Calculated properties

Q: What does PBEsol ΔSCF on HSE06 geometries give for a Ge atom (bonded to 2 O at 1.73 to 1.75 Å and 2 N at 1.88 Å; 2.2 Å into the amorphous GeO2 from the interface) in a stack of nitrided GeO$_{2}$ film on the Ge(001) substrate (remark: atoms' shifts narrowly missed their lab check; one small model of the interface; includes this model's interface dipole)?
A: The Ge 2p core-electron binding energy shift (ΔCEBE), with the average inside the germanium set to zero is 1.65 eV, the initial-state ΔBE(Ge 2p) vs. mean line in the Ge interior is 0.33 eV and the screening contribution to the Ge 2p binding energy shift relative to the average in the interior of the Ge layer is 1.32 eV.